Computed values

## tetragonal CrKLiO4 (I-4, No. 82)
DFT-HSE06 results
energy of formation: -1.86 eV/atom